Calculated properties

We ran PBEsol on Ti substituting for Sr in SrWO4 in C2/c (1 in 4) and found that its net spin magnetisation per cell is 1.999 μ_B.

When Y substituting for Ca in Ca2Pd9Sb4 in P-3m1 (25% Y) is calculated with HSEsol, the electronic DOS in a window of about ±0.4 eV centered on the Fermi energy is 0.365 states/eV per atom.

When a 2D form of Cl6 Hg1 Ir1 in C2 (N = 2 layers) is calculated with BEEF-vdW, the spin polarisation in the vicinity of the Fermi level is -63.01 % and the largest local magnetic moment (spin contribution) is 0.546 μ_B.

When the (001) face of Ba2 N2 Ni1 in I4/mmm (slab thickness = 18.9 Å) is calculated with HSE06, the average distance from each atom to its closest neighbor is 2.169 Å, the geometric slab thickness excluding atomic radii is 16.72 Å and the shortest nearest-neighbor distance is 1.738 Å.